DFT results

| formula | space group | system | theory | remark | result |
|---|---|---|---|---|---|
| Hf2ZrS6 | Cm | - | HSE06 | - | calculated energy band gap 1.8 eV |
| trigonal BiPtBaO6 | P312, No. 149 | -0.5% [11-20] uniaxial strain | MACE-MPA-0 (machine-learned potential) | without LO-TO splitting | maximum zone-center phonon frequency (no LO-TO splitting) 566 1/cm |
| tetragonal NiRuNb2 | P4/mmm, No. 123 | - | BEEF-vdW | - | lowest ω_opt(Γ) (< 0 if imaginary) 125.3 1/cm |
| orthorhombic Sn2Si2CGe3 | Amm2, No. 38 | under 8 GPa pressure | r2SCAN | - | distance from Ge to its farthest first-shell neighbor 2.533 Å; volume change -8.299 % |
| tetragonal TlAlK2Te4 | I-42m, No. 121 | - | PBEsol | doubtful | ε_∞ (isotropic average) 8.953; n_avg (long-wavelength limit, mean over directions) 2.992 |
| tetragonal MgB2S4 | I4/m, No. 87 | - | LDA | - | conduction-band effective mass 0.58 m₀ |
| tetragonal Cu2STe | I-42d, No. 122 | - | LDA | doubtful: it relaxed to a cell whose proportions differ from the given one's by over 8% | average volume per atom 20 Å³ per atom |
| orthorhombic Zn3PbSe2Te2 | Amm2, No. 38 | - | HSE06 | - | conduction-band effective mass 0.31 m₀ |